DFT results

When SrB2S4 [#148] is calculated with DFT-HSE06, the calculated widest gap in the density of states around EF is 3.854 eV and the calculated occupied-unoccupied gap is 3.854 eV.

We ran DFT-PBEsol on LaPtBi [#186] and found that its lowest ω_opt(Γ) (< 0 if imaginary) is 44.53 cm^-1.

We ran DFT-PBEsol on Cs3IrF6 [#12] and found that its mean atomic volume is 21.1 Å3/atom.

We ran BEEF-vdW on Ta5As2P3 [#187] and found that its density of states within about 0.4 eV of the Fermi energy is 0.186 states/eV per atom.